KRbCu2C4 (P4/mmm), 1 + 1 superlattice / HSE06 (remark: doubtful) / mean electron mass 0.66 m_e